{"compound": "ScGaAl2O6", "space_group": "Pna21", "system": "(102) surface", "method": "r²SCAN", "surface energy per unit area [J/m^2]": 1.63}
{"compound": "Gd2Ge2O7", "space_group": "P1, no. 1", "method": "HSE06", "calculated minimum direct energy gap [eV]": 5.21, "bandgap calculated with spin–orbit coupling (SOC) [eV]": 5.21}
{"compound": "InVO4", "space_group": "Cmmm, no. 65", "method": "r²SCAN", "net magnetic moment μ [μB per atom]": 0.00}
{"compound": "Fe3Co4Sn", "space_group": "P4/mmm, no. 123", "method": "r²SCAN", "V/N [Å^3/atom]": 12.4}
{"compound": "Mn3InGaAs4", "space_group": "R3m, no. 160", "method": "r2SCAN+rVV10", "formation energy per atom [eV atom⁻¹]": -0.29}
{"compound": "Ti3CrRu8GaGe3", "space_group": "Pm-3m, no. 221", "method": "r²SCAN", "V/N [Å^3/atom]": 13.7}
{"compound": "MgGa2GeN4", "space_group": "R3m, no. 160", "method": "r²SCAN", "formation energy per atom [eV atom⁻¹]": -0.54}
{"compound": "InTaO", "space_group": "P21/m", "method": "r²SCAN", "net magnetic moment μ [μB per atom]": 0.00}
{"compound": "Ca3Ru", "space_group": "Cmmm, no. 65", "method": "r²SCAN", "V/N [Å^3/atom]": 36.5}
{"compound": "Co3Zn3C", "space_group": "Fd-3m, no. 227", "method": "PBEsol", "B_0 [GPa]": 210}
{"compound": "MnAl(AsO4)2", "space_group": "P2_12_12, no. 18", "method": "HSE06", "net magnetic moment μ [μB per atom]": 0.33}
{"compound": "LiGaGe3", "space_group": "Pmc21", "method": "r²SCAN", "net magnetic moment μ [μB per atom]": 0.00}
{"compound": "La2RuN3(110) surface", "space_group": "Immm, no. 71", "method": "r²SCAN", "workfunction [eV]": 3.33}
{"compound": "Ta2Re2C3", "space_group": "R-3m, no. 166", "method": "r²SCAN", "V/N [Å^3/atom]": 11.6}
{"compound": "In3As4Br9", "space_group": "R3m", "method": "HSE06", "calculated minimum direct energy gap [eV]": 1.69, "bandgap calculated with spin–orbit coupling (SOC) [eV]": 1.70}
{"compound": "LiMnO2", "space_group": "Pmmn", "method": "r2SCAN+U", "calculated minimum direct energy gap [eV]": 1.96}
{"compound": "Cs3BI6", "space_group": "P3, no. 143", "method": "HSE06", "calculated minimum direct energy gap [eV]": 3.90}
{"compound": "Mg2Ni2H(221) surface", "space_group": "Cmce, no. 64", "system": "no spin", "method": "r²SCAN", "workfunction [eV]": 3.99}
{"compound": "HfAlC", "space_group": "P-1, no. 2", "method": "r²SCAN", "V/N [Å^3/atom]": 13.7}
{"compound": "KBi2ScHfOs2O12", "space_group": "R3, no. 146", "method": "HSE06", "calculated minimum direct energy gap [eV]": 2.13, "D_calc [g/cm^3]": 8.08}
{"compound": "Ba2ZnAs2", "space_group": "Ibam", "method": "r²SCAN", "formation energy per atom [eV atom⁻¹]": -1.17}
{"compound": "Sc6Rh8Ir8Si7", "space_group": "Fm-3m", "method": "r²SCAN", "V/N [Å^3/atom]": 14.8}
{"compound": "BaMgAsF", "space_group": "R-3m, no. 166", "method": "r2SCAN+rVV10", "B_0 [GPa]": 54}
{"compound": "Co4Pd6Pt4Be", "space_group": "I4/mmm", "method": "r²SCAN", "D_calc [g/cm^3]": 13.64, "energy above the convex hull of competing phases [meV atom⁻¹]": 36, "E_coh per atom [eV atom⁻¹]": 4.82, "DOS at the Fermi level [per eV per atom]": 0.83}